DFT results

At the CCSD(T) with measured sublimation enthalpies level, the reaction Rh(cod)Cp(g) + 13 (CH3)2NNH2(g) → Rh(s) + 13 CH3NCH2(g) + 13 HCN(g) + 43/2 H2(g) (cod: 1,5-cyclooctadiene) shows an enthalpy of reaction at 298 K of 15.25 eV. According to ωB97M(2) with measured sublimation enthalpies, the reaction Mo(CH2CHCHCH2)3(g) + 3 CH3CH2OH(g) → Mo(s) + 3 CH3CHO(g) + 6 C2H4(g) (remark: the same calculation in ωB97M-V missed its lab check) has an enthalpy of reaction at 298 K of 2.14 eV. According to ωB97M-V with measured sublimation enthalpies, the reaction Ru(C6H6)(chd)(g) + 12 NH3(g) → Ru(s) + 12 HCN(g) + 19 H2(g) (chd: 1,3-cyclohexadiene) (remark: this method missed its lab check) has an enthalpy of reaction at 298 K of 20.59 eV. At the ωB97M(2) with measured sublimation enthalpies level, the reaction Ir(acac)(CO)2(g) + 3 H2O(g) → Ir(s) + 7 CO(g) + 13/2 H2(g) (acac: acetylacetonate) (remark: the same calculation in ωB97M-V missed its lab check) shows an enthalpy of reaction at 298 K of 7.07 eV.